DFT results

Al self-diffusion along the Σ3 (112)[1-10] symmetric tilt grain boundary in fcc Al / DFT (r2SCAN) (remark: this method missed its lab check) / migration barrier of the Al vacancy (along [1-10]): 0.40 eV / migration barrier of the Al vacancy (along [11-1]): 0.48 eV / migration barrier of the Al self-interstitial (along [1-10]): 0.37 eV / migration barrier of the Al self-interstitial (along [11-1]): 0.39 eV